RPA@r2SCAN run on ordered Ba0.75Ca0.25Se (P4/mmm) finished: ΔH_f = -2.30 eV atom⁻¹
WC run on Ti2Pt2GeSi (R3m) finished: ΔH_f = -0.91 eV atom⁻¹
r2SCAN+D3(BJ) run on Ba3SrTaNbO9 (P3m1) finished: ΔH_f = -3.27 eV atom⁻¹
DFT (LDA) run on MnPt2Ni2 (C2/m) (remark: not the ground state; doubtful: it includes the strain energy of another functional's geometry) finished: ΔH_f = -0.04 eV atom⁻¹
DFT-r2SCAN run on SnO2 (Cc) finished: ΔH_f = -1.39 eV atom⁻¹; vs observed: SnO2 (P42/mnm): formation enthalpy -138.1 kcal/mol (291 K)
DFT-r2SCAN run on Y2SSeH2 (P-3m1) finished: ΔH_f = -1.72 eV atom⁻¹
SCAN run on FeB2O4 (C2/c) (remark: not the ground state; doubtful: it includes the strain energy of another functional's geometry) finished: ΔH_f = -2.26 eV atom⁻¹
r2SCAN+D4 run on InGaSSe (Cm) (remark: doubtful: it includes the strain energy of another functional's geometry) finished: ΔH_f = -0.66 eV atom⁻¹
DFT-PBEsol run on ordered In0.4Ga0.6P (R3m) finished: ΔH_f = -0.30 eV atom⁻¹
rMS-RPBEl run on SrZn2Y (Fm-3m) finished: ΔH_f = -0.15 eV atom⁻¹
PET-OMat-S (machine-learned potential) run on ZnCd3Zr4Bi4 (I4mm) finished: ΔH_f = -0.21 eV atom⁻¹
optB86b-vdW run on zinc-blende BeS (F-43m) finished: ΔH_f = -1.24 eV atom⁻¹; vs observed: formation enthalpy -56 kcal/mol (zincblende, 298.15 K, solution calorimetry)
PET-MAD-S 1.6 (machine-learned potential) run on Al6BAs7 (R3m) finished: ΔH_f = -0.44 eV atom⁻¹
DFT-PBEsol run on Ge2Sn4Se5Te (P3m1) finished: ΔH_f = -0.35 eV atom⁻¹
optB86b-vdW run on ZrNiSi (P-62m) finished: ΔH_f = -0.85 eV atom⁻¹
DFT-HSE06 run on Sr2Ag2HfSe5 (C2/m) finished: ΔH_f = -1.39 eV atom⁻¹